r²SCAN gives ordered Sc0.25Ga0.5Al0.25N [Pm, monoclinic] (+4.5% [100]/[010] shear strain) a mean electron effective mass of 0.28 electron masses. GGA-PBEsol predicts that BaF2 [P63/mmc] (at 4 GPa) has a mean electron effective mass of 0.56 electron masses. GGA-PBEsol gives Sr2PbB3P3O15 [C2, monoclinic] (+1% [100] uniaxial strain) (remark: doubtful) a mean electron effective mass of 2.26 electron masses. rVV10 gives C3H3BrN2O3 [P21/m, monoclinic] a mean electron effective mass of 4.12 electron masses. revTPSS predicts that RhC6N6H3 [P-31m, trigonal] (remark: doubtful) has a mean electron effective mass of 2.18 electron masses. r²SCAN predicts that ordered Hg0.4Cd0.6Se0.6Te0.4 [Cm, monoclinic] (remark: doubtful: the gap is so narrow that the bands may be inverted) has a mean electron effective mass of 0.03 electron masses. rev-vdW-DF2 gives Hg3Bi2S2Cl8 [C2/m, monoclinic] a mean electron effective mass of 1.53 electron masses. GGA-PBEsol gives ordered Ga0.75Al0.25P0.25As0.75 [P3m1, trigonal] a mean electron effective mass of 0.13 electron masses. HSE06 predicts that Na2Ba2UO2S4 [P-1, triclinic] (+2.4% [001] uniaxial strain) (remark: doubtful) has a mean electron effective mass of 3.65 electron masses. rSCAN gives Ba2BiTaO6 (barium bismuth tantalum oxide) [Pmm2, orthorhombic] (-1% [010] uniaxial strain) (remark: doubtful) a mean electron effective mass of 1.14 electron masses. GGA-PBEsol predicts that CaMg3Ge8O20 [Pm, monoclinic] has a mean electron effective mass of 0.30 electron masses. HSE06 gives Mg3Pb3Se5Te [P3m1, trigonal] a mean electron effective mass of 0.75 electron masses. rVV10 predicts that C10H4F3NO2S [P21/c] (at 8 GPa) (remark: doubtful) has a mean electron effective mass of 7.65 electron masses. r²SCAN predicts that K3SeO4F [I4/mcm] (+2.25% shear strain between [100] and [001]) has a mean electron effective mass of 0.67 electron masses. r²SCAN predicts that NaLi2Rh3Te6 (sodium lithium rhodium telluride) [R-3, rhombohedral] (remark: doubtful: the gap is so narrow that the bands may be inverted) has a mean electron effective mass of 0.23 electron masses. GLLB-SC gives hexagonal ZnSe (-0.75% [1-100] uniaxial strain) a mean electron effective mass of 0.12 electron masses. Experiment gives unstrained ZnSe (F-43m) an electron mass of 0.16 m_e (298 K, density-of-states).